Computed values

According to r2SCAN, NiCu₅Al₆ (Cmmm) has a bandwidth of hyperbolic dispersion of 0.00 eV and an interband ε2 averaged over 800–2500 nm of 35.

At the r2SCAN level, ScZr3Ni8 (R3m) shows a bandwidth of hyperbolic dispersion of 0.00 eV and an interband ε2 averaged over 800–2500 nm of 56.

At the r2SCAN level, ordered Mg₄.₅Zn₀.₅Ga (P4/mmm) shows a bandwidth of hyperbolic dispersion of 0.00 eV and an interband ε2 averaged over 800–2500 nm of 50.

At the r2SCAN+rVV10 level, La₆SeS₅ (C2/m) shows a bandwidth of hyperbolic dispersion of 0.00 eV and an interband ε2 averaged over 800–2500 nm of 7.0.